First-principles data

compound, space group, case, theory, remark, result
Bi2Sb2As3P, "Cm, No. 8", -, MS-PBEl, doubtful: it includes the strain energy of another functional's geometry, formation energy 0.05 eV per atom
ZnGaAlO4, Imma, -, vdW-DF-cx, -, formation energy -2.35 eV per atom
Cu2SiSSe2, Cmc21, -, MS-PBEl, -, hole mass (harmonic mean over directions) 0.707 m_e
Sc2BiSbTe6, "Pm, No. 6", "sheet, 2 layers", HSE06+D3, -, mean distance to the nearest neighbour 2.925 Å; height between the outermost atoms 17.51 Å; mean spacing of the layers 10.39 Å
Cs2MgI4, "I4/mmm, No. 139", "neutral cesium vacancy, 35-atom cell, from the pure elements", r2SCAN+rVV10, doubtful: it includes the strain energy of another functional's geometry, formation energy 4.89 eV
Mn3AuN, Pm-3m, -, r²SCAN, not the ground state, density of states within about 0.4 eV of the Fermi level 0.255 states/eV per atom; spin polarisation near the Fermi level -16.09 %; largest spin moment on one atom 3.465 μB
Cd4Zn2S5Se, "P3m1, No. 156", "neutral cadmium vacancy (site 4 of 4), 36-atom cell, from the pure elements", LDA, doubtful: it includes the strain energy of another functional's geometry, formation energy 4.06 eV
BaYb2NiO5, Immm, -, PBEsol, 4f moments left out, density of states within about 0.4 eV of the Fermi level 0.244 states/eV per atom; spin polarisation near the Fermi level -56.24 %; largest spin moment on one atom 0.880 μB
Ti4N, "Cmmm, No. 65", "neutral titanium vacancy (15-fold site), 30-atom cell", PBEsol, -, density of states within about 0.4 eV of the Fermi level 1.055 states/eV per atom
In6N2P3As, P3m1, "Ge substituting for P (site 1 of 3), 1 in 9", r2SCAN+rVV10, -, substitution energy 1.60 eV
Ti2ZrMoTe8, P2/m, "sheet, 1 layer", LDA, "not the ground state; doubtful: the run may have ended in a false, metastable or unconverged electronic or spin state", net magnetic moment 0.04 μB per atom
indium monobismuthide, "P4/nmm, No. 129", -, PBEsol, -, density of states within about 0.2 eV of the Fermi level 0.291 states/eV per atom; mean Fermi velocity 6.613 10⁵ m/s
Fr2MgS2, "Ibam, No. 72", -, MS-PBEl, -, mean electron effective mass 0.27 electron masses
copper germanium selenide, "Cmc21, No. 36", "(100) slab, 11.7 Å film", HSE06, -, mean distance to the nearest neighbour 2.360 Å; distance between the film's outermost nuclei 9.959 Å; shortest distance between two atoms 2.321 Å
Hf3Ti2Sb3, "P63/mcm, No. 193", "neutral antimony-on-titanium antisite defect, 32-atom cell, from the pure elements", OFR2, doubtful: it includes the strain energy of another functional's geometry, formation energy 3.19 eV
Ti3WIr2, "P4/mmm, No. 123", "(110) slab, 8.8 Å film", r2SCAN+rVV10, -, surface energy 2.69 J/m²